Calculated properties

BiFeO3 (R3c)
functional: LDA
remark: not the ground state
magnetic moment per atom: 0.62 μB/atom
measured: BiFeO3 (perovskite): saturation moment per atom 0.01 μB (in a saturating field, 5 K, weak ferromagnetism of canted antiferromagnet, epitaxial film, SQUID magnetometry)